Simulation summary

[PBEsol] CaAgBi (Cmc21): calculated energy gap between occupied and unoccupied states = 0.000 eV
[r2SCAN] (11-20) NiPtBi2 surface (P-3m1, No. 164), 8.5-Å-thick slab: mean nearest-neighbour distance = 2.644 Å, z_max − z_min of the slab's atomic positions = 6.460 Å, shortest interatomic distance = 2.603 Å
[PBEsol+DMFT] ZnPVO5 (C2/c), neutral P vacancy, 32-atom cell: long-time d-shell moment in the paramagnet (maximum over sites) = 1.024 Bohr magnetons, largest instantaneous d-shell moment m_inst = 1.604 Bohr magnetons
[r2SCAN] La3RhPt2Sn3 (P-62m, No. 189): density of states within about 0.2 eV of the Fermi energy = 0.328 states/eV per atom